Simulation summary

Task: estimate the r2SCAN result for Zr5C4N [No. 166].
Answer: density 6.67 g/cm³, energy above competing phases 10 meV/atom, cohesive energy 7.58 eV/atom and states at Fermi level 0.16 per eV per atom

Task: estimate the r2SCAN+rVV10 result for BaAu2Ga2 [No. 139].
Answer: density 9.80 g/cm³, energy above competing phases 14 meV/atom, cohesive energy 3.79 eV/atom and states at Fermi level 0.56 per eV per atom

Task: estimate the r2SCAN result for V3CrCoB4 [Cm].
Answer: density 6.34 g/cm³ and states at Fermi level 0.501 per eV per atom

Task: estimate the r2SCAN result for PbSbPS [R3m].
Answer: density 6.26 g/cm³, energy above competing phases 123 meV/atom, cohesive energy 3.14 eV/atom and states at Fermi level 0.02 per eV per atom

Task: estimate the r2SCAN result for AuScS2 [No. 166].
Answer: density 5.59 g/cm³, energy above competing phases 24 meV/atom and cohesive energy 4.73 eV/atom

Q: What does r2SCAN give for LiSr3CeMgCd4As7 [No. 160]?
A: The density is 5.40 g/cm³, the cohesive energy is 3.15 eV/atom and the states at Fermi level is 0.132 per eV per atom.

Task: estimate the r2SCAN result for Hf3ZnN [No. 63].
Answer: density 12.53 g/cm³, energy above competing phases -48 meV/atom, cohesive energy 6.05 eV/atom and states at Fermi level 0.61 per eV per atom

Q: What does r2SCAN+rVV10 give for Y8CoAl7W8O48 [No. 1]?
A: The density is 6.76 g/cm³, the energy above competing phases is -13 meV/atom and the cohesive energy is 6.85 eV/atom.

Q: What does r2SCAN give for C49 TiSi2 [No. 63]?
A: The density is 4.05 g/cm³, the energy above competing phases is -14 meV/atom and the states at Fermi level is 0.24 per eV per atom.
Measurements on it find a density of 3.9 g/cm³ (C49).

Q: What does r2SCAN give for GaAlI4 [No. 19]?
A: The density is 3.81 g/cm³, the energy above competing phases is 4 meV/atom and the cohesive energy is 2.56 eV/atom.

Q: What does r2SCAN+rVV10 give for Cs2ZnSnTe4 [No. 70]?
A: The density is 4.90 g/cm³, the energy above competing phases is 9 meV/atom and the cohesive energy is 2.89 eV/atom.

Q: What does r2SCAN+D4 give for Li4Cu2Te2Se [P-3m1]?
A: The density is 4.65 g/cm³ and the energy above competing phases is 78 meV/atom.

Q: What does r2SCAN give for KMgBr3 [R-3]?
A: The density is 3.16 g/cm³, the energy above competing phases is 38 meV/atom and the cohesive energy is 3.11 eV/atom.

Task: estimate the r2SCAN result for TlAu2InTe4 [No. 23].
Answer: density 7.55 g/cm³, energy above competing phases 81 meV/atom and cohesive energy 2.77 eV/atom

Q: What does r2SCAN+U give for MnAl2O4 spinel [No. 227]?
A: The density is 4.15 g/cm³ and the energy above competing phases is -35 meV/atom.
As measured, MnAl2O4 (Fd-3m) has a density of 4.04 g/cm³ (galaxite, natural mineral).

Q: What does r2SCAN+rVV10 give for SiS2F12 [No. 147]?
A: The density is 2.63 g/cm³, the energy above competing phases is 13 meV/atom and the cohesive energy is 3.74 eV/atom.